Calculated properties

We ran DFT (PBE) on the (110) surface of LuNbO4 [I41/amd] (5.0 Å film) and found that its calculated minimum vertical band gap is 3.772 eV.

We ran DFT (PBEsol) on ScSi2NbTe8 [No. 8] and found that its a is 15.79 Å, its lattice constant b is 3.812 Å and its lattice constant c is 10.71 Å.

We ran r2SCAN+rVV10+SOC on a sheet of Bi2Sb2SeTe5 [Cm] (1 layer) and found that its IP is 5.18 eV.

We ran DFT (PBE) on ScYO3 [No. 155] (remark: doubtful: it includes the strain energy of another functional's geometry) and found that its formation energy is -3.50 eV/atom.

We ran DFT-LDA on a two-dimensional crystal of WMo2S6 and found that its calculated bandgap is 1.60 eV.

When SnGe7 [P3m1] is calculated with DFT (r2SCAN), the a is 4.083 Å and the lattice constant c is 13.48 Å.

When Y7InO12 [Pm] is calculated with revTPSS (remark: doubtful: it includes the strain energy of another functional's geometry), the formation energy is -3.30 eV/atom.

When a two-dimensional crystal of HfSeTe [No. 156] (1 ML) is calculated with PBE+D3(BJ), the cleavage energy E_cl is 0.46 J/m^2.